Simulation summary

Within r2SCAN, BaPuF6 in C2 is found to have a formation energy of -4.0 eV/atom.

Within HSE06, ordered Mg1.5Zn1.5N2 in Pa-3 is found to have a calculated Eg (direct) of 1.97 eV and a ρ_calc of 4.59 g/cm3.